First-principles data

AgBi2O6 (space group P42/mnm), (110) surface; GGA-PBEsol; work function Φ: 6.61 eV
Y2OsIr3 (space group R-3m), (20-25) surface; r²SCAN; work function Φ: 3.51 eV
orthorhombic Au3Zn (space group Cmce), (401) facet; r²SCAN; work function Φ: 4.92 eV
orthorhombic Ac3Cu4Si4 (space group Immm), (001) facet; GGA-PBEsol; work function Φ: 2.41 eV
orthorhombic VMo2Si6 (space group Immm), (301) facet; r²SCAN; work function Φ: 5.00 eV
rock-salt HfC (space group Fm-3m), (100) facet; GGA-PBEsol; work function Φ: 4.22 eV [experimental value: work function = 3.26 eV (single crystal, (100) face, emitter tip, from Fowler-Nordheim slope and energy distribution, field emission)]
SbTe2 (space group P-3m1), (0001) surface; r²SCAN+D4; work function Φ: 5.17 eV
Ta4SiC3 (space group P63/mmc), (10-10) surface; r²SCAN; work function Φ: 3.74 eV
cubic MgHf3O (space group Pm-3m), (221) facet; r²SCAN+rVV10; work function Φ: 3.83 eV
tetragonal TlSe2 (space group I4/mcm), (112) facet; r²SCAN; work function Φ: 4.54 eV
hexagonal HfWC2 (space group P6_3/mmc), (10-14) facet; r²SCAN; work function Φ: 3.94 eV
rhombohedral Sc3S4 (space group R-3m), (0001) facet; r²SCAN+rVV10; work function Φ: 5.54 eV
PtTlPb (space group P4/mbm), (310) surface; r²SCAN+rVV10; work function Φ: 4.00 eV
Heusler Ru2TaGa (space group Fm-3m), (100) facet; r²SCAN+rVV10; work function Φ: 3.67 eV
monoclinic Li5Hf13N16 (space group P2/m), (001) facet; r²SCAN; work function Φ: 2.75 eV
monoclinic CsHf2Te3Se (space group P2_1/m), (001) facet; r²SCAN+rVV10; work function Φ: 0.77 eV